Task: estimate the r2SCAN result for Fe4MnTa5 in No. 123.
Answer: net magnetic moment μ 0.39 μ_B/atom

Q: What does r2SCAN give for Ru5NbZr4 in No. 123?
A: The net magnetic moment μ is 0.02 μ_B/atom.

Q: What does r²SCAN+rVV10 give for NpNiCsSe3 in No. 11?
A: The net magnetic moment μ is 0.00 μ_B/atom.

Q: What does r2SCAN give for OsRa2O6 in No. 225?
A: The net magnetic moment μ is 0.00 μ_B/atom.